Calculated properties

| crystal | space group | method | remark | result |
|---|---|---|---|---|
| CsPb₂Rb₃Sb₄ | Amm2 | r²SCAN | - | computed energy band gap 0.00 eV |
| Ge₇S₆Se | R3̄ | mBEEF | doubtful: it includes the strain energy of another functional's geometry | ΔHf -0.09 eV/atom |